According to DFT (LDA), HfPdRhZn (I-4m2) has an electronic density of states near the Fermi level (within about 0.2 eV) of 0.321 states/eV per atom and a mean carrier speed at the Fermi energy of 6.336 10⁵ m/s.

At the optB88-vdW level, Pd2Se3 (R-3m) shows an electronic density of states near the Fermi level (within about 0.2 eV) of 0.543 states/eV per atom.